First-principles data

Ti6MoCo in I4/mmm was studied in r2SCAN meta-GGA, where its largest spin moment within a sphere equals 1.24 μB.

Ca5Sn2Sb in I4/mcm was studied in r2SCAN meta-GGA, where its largest spin moment within a sphere equals 0.05 μB.

Ta2Fe in P-3m1 was studied in r2SCAN meta-GGA, where its largest spin moment within a sphere equals 1.96 μB.

Within r2SCAN+rVV10, NaSc3Br8 in Cmc21 is found to have a largest spin moment within a sphere of 0.46 μB and a best other order less best altermagnet of -1.1 meV per magnetic atom.

SrAg(SO4)2 in P-1 was studied in r2SCAN meta-GGA, where its largest spin moment within a sphere equals 0.50 μB.

Rb2TcI6 in Fm-3m was studied in r2SCAN+rVV10, where its largest spin moment within a sphere equals 2.35 μB.

Within r2SCAN+U, CuSbAsO6 in C2/c is found to have a largest spin moment within a sphere of 0.76 μB and a best other order less best altermagnet of -0.6 meV per magnetic atom.

V4GaPN2 in P-6m2 was studied in r2SCAN meta-GGA, where its largest spin moment within a sphere equals 0.65 μB and its best other order less best altermagnet equals -13 meV per magnetic atom.

Within r2SCAN meta-GGA, Mn2RhAu in Pmmm is found to have a largest spin moment within a sphere of 4.01 μB.

WBr3Cl in P-1 was studied in r2SCAN+U+rVV10, where its largest spin moment within a sphere equals 1.37 μB.

Within r2SCAN+U, MgMn2V4O12 in C2 is found to have a largest spin moment within a sphere of 4.19 μB.

Na2NiOsO6 in P21/c was studied in r2SCAN+U, where its largest spin moment within a sphere equals 1.68 μB and its best other order less best altermagnet equals -28 meV per magnetic atom.

Within r2SCAN meta-GGA, Y12Co5In in Immm is found to have a largest spin moment within a sphere of 1.52 μB.

Na4Y3UTe8 in R-3m was studied in r2SCAN+rVV10, where its largest spin moment within a sphere equals 2.79 μB.

Within r2SCAN meta-GGA, Zr6FeSb2 in P-62m is found to have a largest spin moment within a sphere of 2.03 μB.

Mg4MnO5 in C2/m was studied in r2SCAN+U, where its largest spin moment within a sphere equals 4.21 μB.

BaCrPdAs2 in I-4m2 was studied in r2SCAN meta-GGA, where its largest spin moment within a sphere equals 3.02 μB.

Within r2SCAN meta-GGA, GdMgAg in P-62m is found to have a largest spin moment within a sphere of 7.33 μB.

Within r2SCAN+U, LiTlCuF6 in C2/c is found to have a largest spin moment within a sphere of 0.81 μB.

Cr2RhC in R-3m was studied in r2SCAN meta-GGA, where its largest spin moment within a sphere equals 1.70 μB.

MnAu7In2Sb2 in I4/mmm was studied in r2SCAN meta-GGA, where its largest spin moment within a sphere equals 4.37 μB.

Within r2SCAN meta-GGA, Co3Ga2Al2 in R-3m is found to have a largest spin moment within a sphere of 0.93 μB.

Within r2SCAN meta-GGA, Mn2Ir5ZnB2 in P4/mbm is found to have a largest spin moment within a sphere of 3.99 μB and a best other order less best altermagnet of -29 meV per magnetic atom.

Within r2SCAN meta-GGA, KAgPO4 in Pna21 is found to have a largest spin moment within a sphere of 0.26 μB, a mean spin splitting in the top 1 eV of filled states of 0.008 eV, a mean spin splitting in the bottom 1 eV of empty states of 0.005 eV and a best other order less best altermagnet of 0.0 meV per magnetic atom.

K2CoCl4 in P21/m was studied in r2SCAN+U+rVV10, where its largest spin moment within a sphere equals 2.57 μB.

Within r2SCAN+U, PbFeO(BO3) in Pnma is found to have a largest spin moment within a sphere of 3.95 μB, a mean spin splitting in the top 1 eV of filled states of 0.025 eV, a mean spin splitting in the bottom 1 eV of empty states of 0.006 eV and a best other order less best altermagnet of 8.2 meV per magnetic atom.

Zn2MnWN4 in I-42m was studied in r2SCAN meta-GGA, where its largest spin moment within a sphere equals 3.84 μB.

AgV4S8 in C2/m was studied in r2SCAN meta-GGA, where its largest spin moment within a sphere equals 1.29 μB.

Within r2SCAN+U+rVV10, Cs2RbCrCl6 in Fm-3m is found to have a largest spin moment within a sphere of 2.73 μB.

Rb3Ce2YSe6 in C2/m was studied in r2SCAN+rVV10, where its largest spin moment within a sphere equals 1.02 μB.

Within r2SCAN meta-GGA, MnCo2Zn in P4/mmm is found to have a largest spin moment within a sphere of 2.93 μB.

Within r2SCAN meta-GGA, Ta2Mn3Si in P63/mmc is found to have a largest spin moment within a sphere of 2.00 μB and a best other order less best altermagnet of -39 meV per magnetic atom.